| Compound | Symmetry | Theory | Remark | Computed bandgap [eV] |
|---|---|---|---|---|
| GaNbS2Se2 | #6 | optB88-vdW | doubtful: the gap is so narrow that the bands may be crossed or inverted | 0.07 |